DFT results

DFT-LDA gives Ta2MoCo9 in P-3m1 (remark: doubtful: it includes the strain energy of another functional's geometry) an enthalpy of formation of -0.27 eV atom⁻¹.
PET-OMat-S (machine-learned potential) predicts that Zr2Ni2Sn in P4_2/mnm has an enthalpy of formation of -0.60 eV atom⁻¹.
r2SCAN meta-GGA predicts that VNi6Ge6 in P6/mmm has an enthalpy of formation of -0.22 eV atom⁻¹.
GGA-PBEsol gives K2SiAsP in Ima2 an enthalpy of formation of -0.47 eV atom⁻¹.